Simulation summary

| compound | space group | expt. | theory | result |
|---|---|---|---|---|
| La5AlS4 | I4/m, No. 87 | - | r2SCAN+rVV10 | reflectance at a wavelength of 450 nm 30 %; reflectance at a wavelength of 550 nm 34 %; reflectance at a wavelength of 633 nm 40 %; reflectance at a wavelength of 650 nm 40 % |
| Sr3TiGe2O9 | P-3m1, No. 164 | - | DFT-r2SCAN | electron DOS effective mass 0.78 m_e; conduction band effective density of states Nc at 300 K 1.7e+19 cm^-3; energy offset of the second conduction band from the first 0.14 eV; mh* 1.8 m_e; density of states effective mass of holes 4.7 m_e; Nv at 300 K 2.6e+20 cm^-3 |
| NaEuW2O8 | I-4, No. 82 | - | DFT-HSE06 | calculated lowest direct bandgap 3.11 eV |
| Mg2Pt9In | P4/mmm, No. 123 | - | DFT-r2SCAN | average net Bader charge per Mg atom 1.66 e; average net Bader charge per Pt atom -0.50 e; average net Bader charge per In atom 1.14 e |
| Sr2CaIn2Bi4 | C2/m, No. 12 | - | r2SCAN+rVV10 | average net Bader charge per Sr atom 1.40 e; average net Bader charge per Ca atom 1.37 e; average net Bader charge per In atom 0.11 e; average net Bader charge per Bi atom -1.10 e |
| Ca2CeS4 | Pbam | - | DFT-r2SCAN | energy above the ground-state hull 66 meV per atom; crystal binding energy relative to isolated atoms 5.08 eV atom⁻¹; density 3.36 g/cm^3 |
| PrO(NO3) | Aem2, No. 39 | - | r2SCAN+rVV10 | ΔHf -1.79 eV atom⁻¹ |
| Y2Si3 | Cmcm, No. 63 | - | DFT-r2SCAN | unscreened Drude plasma energy 3.43 eV; lowest of the three principal unscreened plasma energies 2.70 eV; position of the lowest plasmon resonance 15.80 eV; −Re(ε)/Im(ε) at a wavelength of 633 nm 0.22; fraction of incident sunlight absorbed by an opaque specimen 41 %; light transmittance τv of a 10 nm layer 25 % |
| Ba2ZnSn2 | C2/m, No. 12 | - | DFT-r2SCAN | maximum ρλ over the transport axes 452 ×10⁻¹⁶ Ω m² |
| FrEuBr3 | Cmcm | - | r2SCAN+rVV10 | electron band mass 0.68 m_e |
| Au2P7 | C2/m | - | DFT-r2SCAN | calculated lowest direct bandgap 0.67 eV; calculated electronic band gap Eg with SOC included 0.63 eV |
| Cr(SeO3)F | P-1, No. 2 | - | r2SCAN+U | principal component of the electric field gradient at the chromium site 3.64 ×10²¹ V/m²; EFG asymmetry parameter η at the Cr site 0.33; Cr NQCC (absolute value) 13.2 MHz; frequency of the uppermost Cr NQR line 6.71 MHz; principal component of the electric field gradient at the selenium site -36.1 ×10²¹ V/m²; EFG asymmetry parameter η at the Se site 0.17 |
| CaRu2Sb2 | I4/mmm, No. 139 | - | DFT-r2SCAN | 3d-projected local density of states at the Fermi level per eV per calcium atom 0.18; 4d-projected local density of states at the Fermi level per eV per ruthenium atom 0.44; 5s-projected local density of states at the Fermi level per eV per antimony atom 0.032; 5p-projected local density of states at the Fermi level per eV per antimony atom 0.15 |
| Rb6Au2Br3Cl | C2/m, No. 12 | - | r2SCAN+rVV10 | ΔHf -1.41 eV atom⁻¹ |
| CuInS2 | R3m, No. 160 | CuInS2 (chalcopyrite, I-42d): bulk modulus 71.1 GPa | DFT-r2SCAN | bulk modulus B0 68 GPa |
| HfRh3Ge2 | P63/mmc | - | DFT-r2SCAN | Ge NQCC (absolute value) 34.1 MHz; frequency of the uppermost Ge NQR line 5.69 MHz |
| Sr2ScPd3As4 | P-4m2, No. 115 | - | DFT-r2SCAN | unscreened Drude plasma energy 3.00 eV; lowest of the three principal unscreened plasma energies 1.19 eV; position of the lowest plasmon resonance 14.65 eV; fraction of incident sunlight absorbed by an opaque specimen 55 %; light transmittance τv of a 10 nm layer 43 %; energy width ΔE of the hyperbolic window 0.00 eV |
| C6H6N2OS2 | P21 | - | r2SCAN+SOC | valence-band spin splitting 0.00 meV; spin splitting ΔCB 0.00 meV |
| C8H12N2NiO4S | Pmc21, No. 26 | - | r2SCAN+rVV10 shifted to the HSE06 gap | refractive index along the a axis at 589 nm 1.79; nb(589 nm) 1.70; refractive index n in the crystallographic c direction at λ = 589 nm 1.69 |
| Rh2ZrIn | I4/mmm, No. 139 | - | DFT-r2SCAN | ε1 at 633 nm 7.5; imaginary part of the dielectric function at 633 nm 22 |
| Rb3BiSc2Se6 | C2/m, No. 12 | - | r2SCAN+rVV10 | first-neighbor distance r(Sc–Se) 2.75 Å; first-neighbor distance r(Bi–Se) 2.92 Å; first-neighbor distance r(Rb–Se) 3.30 Å |
| Mg3CdO4 | Pmn21, No. 31 | - | DFT-r2SCAN | bulk modulus B0 120 GPa |
| NaLiBeF4 | Pnma, No. 62 | - | DFT-r2SCAN | calculated band gap 8.56 eV |
| CaRh2Si2 | I4/mmm | - | DFT-r2SCAN | number of electrons in occupied 4d states per Rh atom 8.5; centroid of the occupied Rh 4d PDOS (EF = 0) -3.36 eV; number of electrons in occupied 3p states per Si atom 3.0; centroid of the occupied Si 3p PDOS (EF = 0) -3.82 eV |